DFT results

According to r2SCAN meta-GGA, TiFeRh3ZnGa2 (Pmm2) has a shear modulus of 77 GPa and a Young's modulus of 204 GPa.
According to r2SCAN meta-GGA, LaYFe2Si2 (P4/nmm) has a density of 5.64 g/cm³, an energy above competing phases of 70 meV/atom, a cohesive energy of 4.96 eV/atom and a states at Fermi level of 0.79 per eV per atom.